First-principles data

MgO (Fm-3m), pure shear stress on the (001) plane in the [100] direction
functional: DFT (r2SCAN)
volume change (at 21% shear strain): 1.7 %
volume change (at 24.5% shear strain): 3.6 %
volume change (at 26.2% shear strain): 4.9 %
volume change (at 28% shear strain): 6.5 %

B-doped wurtzite Al0.67Sc0.33N with B on 16.7% of cation sites, (0001) thin film, 0% epitaxial strain, one Al24Sc16B8N48 SQS supercell, lowest unconstrained path found for ferroelectric switching of 48 f.u.
functional: r2SCAN+rVV10
remark: not checked against measurements
switching barrier: 65.3 meV per formula unit